## rhombohedral ZnGaAsS (space group R3m), biaxially strained by +2.25% in the (0001) plane
MACE-MPA-0 (machine-learned potential) results
energy relative to the unstrained cell: 9.644 meV/atom
mean in-plane stress, positive in tension: 3.002 GPa

## rhombohedral SrTiF$_{6}$ (strontium fluorotitanate) (space group R-3m), biaxially strained by -2.25% in the (0001) plane
HSE06+BSE results
binding energy of the lowest direct exciton: 2.767 eV
energy of the lowest bright exciton: 4.573 eV
refractive index at 589 nm with excitons: 1.675

## NaLiZrSe3 (space group C2/m), +0.8% biaxial strain in the (001) plane
BLYP results
calculated band gap: 1.22 eV

## orthorhombic TiAuAl (space group Cmcm)
r2SCAN meta-GGA results
density of states within about 0.4 eV of the Fermi level: 0.768 states/eV per atom

## tetragonal Ba$_{2}$InO$_{3}$F (space group P4/nmm)
r²SCAN+rVV10 results
remark: doubtful: it includes the strain energy of another functional's geometry
formation energy: -2.91 eV per atom

## tetragonal Zr$_{2}$Cd$_{3}$ (space group P4/nmm)
r2SCAN meta-GGA results
density: 8.048 g/cm³
mean distance to the nearest neighbour: 3.059 Å
lattice constant a: 3.180 Å
lattice constant c: 21.21 Å
mean distance from the Cd site to its first shell of neighbours: 3.165 Å

## tetragonal NiCu (space group I4$_{1}$/amd), lattice fixed to that of AuCu
r2SCAN meta-GGA results
density of states within about 0.2 eV of the Fermi level: 1.025 states/eV per atom
mean Fermi velocity: 2.676 10⁵ m/s
spin polarisation near the Fermi level: -65.85 %
largest spin moment on one atom: 0.790 μB
Drude plasma energy (mean over directions): 5.720 eV
Drude plasma energy (in the basal plane): 5.772 eV

## monoclinic ordered Cs$_{0.2}$Na$_{0.8}$H (space group C2/m)
r2SCAN meta-GGA results
density: 2.091 g/cm³
mean distance to the nearest neighbour: 2.408 Å
lattice constant a: 11.39 Å
lattice constant b: 3.540 Å
lattice constant c: 9.927 Å
β of the conventional cell: 114.2 °

## tetragonal K$_{2}$Mg$_{2}$PSb (space group P4mm)
PET-MAD-S 1.6 (machine-learned potential) results
volume: 28.2 Å³ per atom

## monoclinic Li$_{2}$CuVS$_{3}$Se (space group Cm)
GGA-PBEsol results
formation energy: -0.91 eV per atom

## rhombohedral Bi$_{2}$CrAlO$_{6}$ (space group R3)
SevenNet-l3i5 (machine-learned potential) results
shear modulus (Hill average): 64.09 GPa
Young's modulus (Hill average): 163.0 GPa
elastic constant C11: 239.6 GPa
elastic constant C12: 108.0 GPa
elastic constant C13: 56.53 GPa
elastic constant C33: 177.3 GPa

## rhombohedral NbS$_{2}$ (niobium(IV) sulfide) (space group R-3m), biaxially strained by -1.5% in the (0001) plane
HSE06+D3(BJ) results
lowest optical phonon at the zone centre (negative if imaginary): 244.3 cm⁻¹

## orthorhombic gadolinium scandium oxide, uniaxially strained by +1% along [100]
GGA-PBEsol results
net magnetic moment: 1.40 μB per atom

## tetragonal AlNb$_{4}$ (space group I4/m)
PET-MAD-S 1.6 (machine-learned potential) results
bulk modulus: 136 GPa

## triclinic CsHgBiBr$_{3}$Cl$_{3}$ (space group P1)
r2SCAN meta-GGA results
calculated smallest direct gap: 3.222 eV

## trigonal W$_{2}$MoGeC$_{4}$ (space group P3m1)
r²SCAN-L results
calculated band gap: 0.00 eV